DFT results

Task: estimate the DFT-LDA result for GeSe₂ [P4₁2₁2, No. 92] (+4.5% shear deformation between [100] and [001]).
Answer: photon energy at which the absorption coefficient reaches 10 μm⁻¹ 1.536 eV, optical reflectivity at a wavelength of 589 nm 41.53 %, refractive index n (λ = 589 nm) 3.717, extinction coefficient at 589 nm 1.783, refractive index n (λ = 193 nm) 1.772 and extinction coefficient at 193 nm 2.087
In experiments on unstrained GeSe2 (phase not stated), the refractive index is 3.32 (at 589 nm, greatest principal value).

Task: estimate the r²SCAN result for Ag₃P₁₁ [Cm, No. 8].
Answer: photon energy at which the absorption coefficient reaches 10 μm⁻¹ 1.987 eV, optical reflectivity at a wavelength of 589 nm 37.81 %, refractive index n (λ = 589 nm) 4.099, extinction coefficient at 589 nm 0.603, refractive index n (λ = 193 nm) 1.851 and extinction coefficient at 193 nm 2.167

Q: What does HSE give for CaSn₂S₃ [P3̄m1, No. 164]?
A: The photon energy at which the absorption coefficient reaches 10 μm⁻¹ is 2.283 eV, the optical reflectivity at a wavelength of 589 nm is 36.05 %, the refractive index n (λ = 589 nm) is 3.989, the extinction coefficient at 589 nm is 0.246, the refractive index n (λ = 193 nm) is 1.313 and the extinction coefficient at 193 nm is 2.111.

Q: What does r2SCAN+rVV10 give for GeS [P4/nmm]?
A: The photon energy at which the absorption coefficient reaches 10 μm⁻¹ is 1.219 eV, the optical reflectivity at a wavelength of 589 nm is 57.40 %, the refractive index n (λ = 589 nm) is 5.099, the extinction coefficient at 589 nm is 3.268, the refractive index n (λ = 193 nm) is 1.025 and the extinction coefficient at 193 nm is 1.868.
Experimentally, GeS (Pnma) has a refractive index of 3.267 (at 589 nm).

Task: estimate the DD-PBE0 result for chalcopyrite MgSiP₂ ([100] axis strained uniaxially by -0.5%).
Answer: photon energy at which the absorption coefficient reaches 10 μm⁻¹ 3.367 eV, optical reflectivity at a wavelength of 589 nm 25.50 %, refractive index n (λ = 589 nm) 3.040, extinction coefficient at 589 nm 0.000, refractive index n (λ = 193 nm) 1.911 and extinction coefficient at 193 nm 2.658

Task: estimate the TASK result for PbTe [P6₃/mmc, No. 194].
Answer: photon energy at which the absorption coefficient reaches 10 μm⁻¹ 2.313 eV, optical reflectivity at a wavelength of 589 nm 42.57 %, refractive index n (λ = 589 nm) 4.753, extinction coefficient at 589 nm 0.096, refractive index n (λ = 193 nm) 0.694 and extinction coefficient at 193 nm 2.182
In experiments on PbTe (Fm-3m), the refractive index is 5.5 (infrared, over 3.5-40 um).

Q: What does mTASK give for Bi₂SiN₂O₂ [P3̄m1, No. 164]?
A: The photon energy at which the absorption coefficient reaches 10 μm⁻¹ is 3.265 eV, the optical reflectivity at a wavelength of 589 nm is 21.08 %, the refractive index n (λ = 589 nm) is 2.697, the extinction coefficient at 589 nm is 0.009, the refractive index n (λ = 193 nm) is 2.299 and the extinction coefficient at 193 nm is 1.527.

Task: estimate the HSE result for KNbO₃ [Pm3̄m, No. 221] ([001] axis strained uniaxially by +1%).
Answer: photon energy at which the absorption coefficient reaches 10 μm⁻¹ 3.700 eV, optical reflectivity at a wavelength of 589 nm 15.16 %, refractive index n (λ = 589 nm) 2.275, extinction coefficient at 589 nm 0.000 and refractive index n (λ = 193 nm) 2.142
In the lab, unstrained KNbO3 (Amm2) shows a refractive index of 2.3.